Simulation summary

compound, space group, system, theory, remark, result, observed
orthorhombic ScNi₃Cu₂, "Cmmm, #65", -, r2SCAN meta-GGA, -, mean atomic volume 12.9 Å3/atom, -
Ba2HoInTe5, Cmc21, -, HSE06 hybrid DFT, 4f levels left out, calculated Eg 1.41 eV, -
Ti5NbN4, Pmmm, -, r2SCAN meta-GGA, -, ΔHf -1.58 eV per atom, -
NaZr2TaC2O2, R-3m, -, r2SCAN meta-GGA, -, bulk elastic modulus 168 GPa, -
tetragonal BeGeSb₂, "I4̄2d, #122", -, r2SCAN+rVV10, -, mean atomic volume 25.1 Å3/atom, -
rhombohedral Rh₂Ge₃Te₃, "R3̄, #148", -, "r2SCAN+rVV10, from the elastic constants", -, longitudinal sound velocity vl (polycrystalline average) 4.97 km s⁻¹; vt (polycrystal) 2.91 km s⁻¹; elastic Debye temperature 340 K, -
monoclinic AgZn₇Ta₁₆O₄₈, "C2/m, #12", (100) surface plane, r2SCAN meta-GGA, may be polar, surface energy 1.16 J/m², -
tetragonal W₃Ge, "P4/nmm, #129", no spin, r2SCAN meta-GGA, -, mass density 16.67 g/cm3; atomization energy per atom 6.89 eV per atom; DOS at the Fermi level 0.20 per eV per atom, -
tetragonal Sr₂Sc₇Hf₂In₃C₃O₂, "P4mm, #99", -, r2SCAN meta-GGA, -, bulk elastic modulus 77 GPa, -
brannerite-type ZnV2O6, C2/m, -, r2SCAN meta-GGA, -, mass density 4.36 g/cm3; formation energy ΔEcp relative to the most competing phases 5 meV per atom; atomization energy per atom 5.43 eV per atom, "ZnV2O6 (C2): density = 4.38 g/cm³ (single crystal, X-ray density)"
monoclinic ordered NiGe₀.₇₅Si₀.₂₅, "P2₁/m, #11", "(102) surface plane, no spin", r2SCAN+rVV10, -, work function Φ 5.03 eV, -
rhombohedral Y₂Fe₁₇, -, -, r2SCAN meta-GGA, -, lowest E_f (antisite pair) 2.42 eV, -
cubic Sc₃SbS₃, "I4₁32, #214", -, r2SCAN meta-GGA, -, mass density 3.63 g/cm3; formation energy ΔEcp relative to the most competing phases 83 meV per atom; atomization energy per atom 5.18 eV per atom, -
Pd2PTe3, P-3m1, -, r2SCAN meta-GGA, -, net spin moment 0.00 μB/atom, -
rhombohedral CoMn₂Ti₃(PO₄)₆, "R3, #146", -, r2SCAN+U, -, shear modulus 58 GPa; Young's modulus E 151 GPa, -
trigonal Cs₂BaTe₂, "P3̄m1, #164", -, HSE06 hybrid DFT, -, calculated smallest direct gap 2.98 eV; calculated band-gap energy (incl. SOC) 2.60 eV, -